Simulation summary

1. Sr3Tl2As4 (C2/m, no. 12): PBEsol mean density of states in a window of roughly ±0.2 eV centred on EF 0.127 states/eV per atom
2. Ba2La2O2Se3 (C2/m, no. 12): HSE06 volume 28 Å3/atom
3. VSn2Se4Te2 (C2/m, no. 12), in the unit cell of VPt2Se4Te2: LDA mean density of states in a window of roughly ±0.2 eV centred on EF 0.657 states/eV per atom, spin polarisation in the vicinity of the Fermi level 1.67 %, maximum atom-resolved spin moment 0.609 μB
4. Ca4NPTe (Cmcm, no. 63): PBEsol lowest zone-center optical phonon frequency (negative if imaginary) -28.67 cm^-1
5. Sc2S3 (C2/m, no. 12), uniaxial [010] strain of -1.5%: HSE06 theoretical minimum vertical band gap 2.259 eV [experimental value: unstrained Sc2S3 (Fddd): band gap = 2.8 eV]
6. CaLu2O4 (Cmcm, no. 63): PBEsol (remark: without LO-TO splitting) highest Γ-point phonon frequency 612 cm^-1
7. Ga3AlP2Sb2 (Cmm2, no. 35): PET-OMAD-S (machine-learned potential) G_VRH 33.71 GPa, Young's modulus (Voigt–Reuss–Hill average) 85.65 GPa, Poisson's ratio from the Hill-averaged bulk and shear moduli 0.270, Vickers hardness HV from an empirical formula 5.090 GPa, longitudinal acoustic velocity (polycrystalline average) 4.793 km/s, polycrystalline transverse sound velocity 2.689 km/s
8. AgHg2ScSe4 (I-42m, no. 121): LDA volume 27 Å3/atom